Ga2KPb2Rb [P4mm, No. 99] by DFT-r2SCAN => shortest Ga–Pb bond length 2.93 angstrom, shortest K–Pb bond length 3.52 angstrom, shortest Rb–Pb bond length 3.60 angstrom
Br2Cs2F4Ti [I4/mmm, No. 139] by r²SCAN+rVV10 => shortest Ti–F bond length 1.86 angstrom, shortest Ti–Br bond length 2.55 angstrom, shortest Cs–F bond length 3.37 angstrom
Fe2IrPd [Pmmm, No. 47] by DFT-r2SCAN => shortest Fe–Ir bond length 2.60 angstrom, shortest Fe–Pd bond length 2.66 angstrom
Cs2Ca2Be3F12 [P213] by DFT-r2SCAN => shortest Be–F bond length 1.54 angstrom, shortest Ca–F bond length 2.23 angstrom, shortest Cs–F bond length 3.10 angstrom
Ca5LaPt6 [Cmmm, No. 65] by DFT-r2SCAN => shortest Ca–Pt bond length 3.00 angstrom, shortest La–Pt bond length 3.02 angstrom
Co2MnO6 [P-1] by r²SCAN+U+rVV10 => shortest Co–O bond length 1.86 angstrom, shortest Mn–O bond length 1.89 angstrom
FrLiMoO4 [F-43m, No. 216] by r²SCAN+U => shortest Mo–O bond length 1.76 angstrom, shortest Li–O bond length 1.89 angstrom, shortest Fr–O bond length 3.51 angstrom
SrBeZr2N4 [Cmcm] by DFT-r2SCAN => shortest Be–N bond length 1.72 angstrom, shortest Zr–N bond length 2.18 angstrom, shortest Sr–N bond length 2.65 angstrom
Ag2BaGaTe4 [I-42m, No. 121] by r²SCAN+rVV10 => shortest Ga–Te bond length 2.61 angstrom, shortest Ag–Te bond length 2.83 angstrom, shortest Ba–Te bond length 3.53 angstrom
C22H26F6N6O8PtS2 [P-1] by r²SCAN+rVV10 => shortest O–S bond length 1.45 angstrom, shortest N–Pt bond length 1.99 angstrom
CaNi2O5 [Pmmn, No. 59] by r²SCAN+U => smallest oxygen–oxygen separation d_min 1.47 angstrom, shortest Ni–O bond length 1.81 angstrom, shortest Ca–O bond length 2.30 angstrom
Br8Cu2Mn [P-1, No. 2] by r²SCAN+U+rVV10 => shortest Cu–Br bond length 2.36 angstrom, smallest bromine–bromine separation d_min 2.43 angstrom, shortest Mn–Br bond length 2.63 angstrom